Computed values

ZnAl4HfN6 (space group Cm, No. 8) / PET-OMAD-S (machine-learned potential) / V/N 11.3 A^3/atom
NiAuCu2In2 (space group P3m1, No. 156) / LDA / DOS within ~0.2 eV of EF 0.289 states/eV per atom
NiBr2 (space group R-3m), sheet, 3 layers / HSE03 / electron affinity (EA) 4.24 eV
CoSbO4(100) (space group I-4m2, No. 119), thickness t = 7.8 Å / PBE / net spin moment 0.24 Bohr magnetons per atom
Pd3P2S8 (space group P-3m1), sheet, 1 layer / PBE+D3(BJ) / theoretical direct gap Eg,dir 1.823 eV
MgLiBi(110) (space group F-43m, No. 216), thickness t = 6.9 Å / PET-OMat-S (machine-learned potential) / E_surf 0.41 J m⁻²
InGa3Se4 (space group P3m1, No. 156), Si_Ga (site 2 of 3), 1 of 12 replaced / PBE+D3(BJ) / substitution energy E_sub 1.64 eV
Mg5ZnO6 (space group Cmmm), (010) surface, 19.0 Å film / LDA / theoretical direct gap Eg,dir 3.641 eV